Computed values

formula; space group; system; theory; distance of the oxygen atom from its nominal lattice position [Å]
Ir (iridium); Fm3̄m, #225; H-O pair, with H interstitial and O substituting off-center for Ir,, 108-site supercell, H–O distance 2.06 Å, no shared host neighbors, H coordinated by 3 Ir and O by 3 Ir; r2SCAN; 1.16